Calculated properties

At the HSE06 level, a phosphorus substitutional on carbon neighboring a vanadium substitutional on silicon in 4H-SiC (4H polytype, charge 0, spin 1, on the quasi-cubic site of C and the quasi-cubic site of Si, about C3v symmetry, nucleus: Si with 4 C at 1.84 to 1.90 Å, 3.17 Å from the atom with the most spin, mean of 6 alike) (remark: the isotropic part lacks core polarization) shows a ²⁹Si a_iso of -6.27 MHz and a silicon-29 dipolar hyperfine coupling constant (A∥ − A_iso)/2 of -0.58 MHz.
At the PBEsol on HSE06 geometries level, Au on Si's site next to interstitial Fe in diamond cubic Si (Fd-3m) (charge +1, spin 1, about Cs symmetry, nucleus: Si with 3 Si at 2.34 to 2.35 Å, 1 Au at 2.48 Å and 1 Fe at 2.85 Å, 2.85 Å from the atom with the most spin) (remark: another electronic state than HSE06's; may be spin-contaminated; the isotropic part lacks core polarization) shows a ²⁹Si a_iso of 10.6 MHz and a silicon-29 dipolar hyperfine coupling constant (A∥ − A_iso)/2 of 6.92 MHz.